Computed values

HSE06 ΔSCF on r2SCAN+rVV10 geometries gives a surface Al atom (bonded to 5 O, and to O of the adsorbate; 2.0 Å below the adsorbate-free surface's top heavy atom) beside intact adsorbed butanal on amorphous Al2O3 with 7.2 OH per nm² (coverage 0.90 per nm²) (remark: one small patch, and a learned potential made the glass; the surface is metastable, as it has a lower form; its calibration, in a metal, may not carry over) an E_B(Al 2p3/2) (adsorbate-free surface E_vac = 0, calibrated to one experimental line) of 79.81 eV.